First-principles data

Compound, Symmetry, System, Method, Modulus of elasticity in shear [GPa], Modulus of elasticity in tension [GPa]
tetragonal PaMn₂P₂, I4/mmm, -, r2SCAN, 65.1, 170
rhombohedral Hf₂AsTe, R3m, -, r2SCAN, 47, 123
cubic Er₄Mg₃In, Im3̄m, nonmagnetic calculation, PBE, 24, 62
WRe5B2, Amm2, -, r2SCAN, 179, 465
rhombohedral Be₂B₆ON₆, R3̄m, nonmagnetic calculation, r2SCAN, 210, 515
monoclinic Th(PO₄)Br, P2₁/c, -, r2SCAN+rVV10, 37.5, 96.4
monoclinic GdLu₃S₆, P2₁/m, -, r2SCAN+rVV10, 41, 105
tetragonal GdLu₅Al₂C₂, P4/mmm, -, r2SCAN, 77.5, 181